{"formula": "Mg2CdTi3Ru3Ir3", "sg": "Imm2", "xc": "MACE-MPA-0 (machine-learned potential)", "bulk modulus [GPa]": 186}
{"formula": "InGa₆As₇", "sg": "I4̄m2", "xc": "GW (G0W0 from r2SCAN)", "theoretical smallest direct gap [eV]": 1.246}
{"formula": "AgIn3As2S2", "sg": "P-4m2", "xc": "GGA-PBEsol", "elastic constant C44 [GPa]": 25.19, "Poisson's ratio (Hill average)": 0.347, "longitudinal speed of sound in a polycrystal [km/s]": 4.006, "transverse speed of sound in a polycrystal [km/s]": 1.937, "elastic Debye temperature [K]": 218.8}
{"formula": "Sc₃Pd₂Ru", "sg": "P4/mmm", "xc": "r2SCAN meta-GGA", "density of states within about 0.2 eV of the Fermi level [states/eV per atom]": 0.518, "Drude plasma energy (mean over directions) [eV]": 5.201, "Drude plasma energy (in the basal plane) [eV]": 4.626, "Drude plasma energy (along c) [eV]": 6.194, "resistivity times mean free path, ρλ (mean over directions) [10⁻¹⁶ Ω m²]": 11.10, "resistivity times mean free path, ρλ (in the basal plane) [10⁻¹⁶ Ω m²]": 14.13}
{"formula": "TiHfSSe3", "sg": "P3m1", "case": "at 0.5 GPa", "xc": "r2SCAN+rVV10", "change in volume [%]": -1.533}
{"formula": "MgTiCu₄", "sg": "Cmmm", "case": "on the lattice of MgTiAu4", "xc": "HSE06 hybrid DFT", "density of states within about 0.2 eV of the Fermi level [states/eV per atom]": 0.408}
{"formula": "HgBe₃S₃Se", "sg": "R3m", "case": "+2% uniaxial strain along [11-20]", "xc": "mBJ", "theoretical smallest direct gap [eV]": 1.957}
{"formula": "K₂Li₂SnSe₄", "sg": "C2/m", "xc": "r2SCAN meta-GGA", "theoretical band gap [eV]": 0.7}
{"formula": "CsScGeBr₃Cl₃", "sg": "P1", "xc": "GGA-PBEsol", "formation energy [eV per atom]": -1.6}
{"formula": "La2AlZn", "sg": "Cmmm", "xc": "HSE06 hybrid DFT", "volume [Å³ per atom]": 27}
{"formula": "Ge₅Si₃", "sg": "Cm", "case": "-2% biaxial strain in the (010) plane", "xc": "DFT-LDA", "energy relative to the unstrained cell [meV/atom]": 10.22, "mean in-plane stress, positive in tension [GPa]": -3.846}
{"formula": "zinc blende magnesium selenide", "case": "-1.5% biaxial strain in the (001) plane", "xc": "r2SCAN meta-GGA", "energy relative to the unstrained cell [meV/atom]": 1.825, "mean in-plane stress, positive in tension [GPa]": -0.756}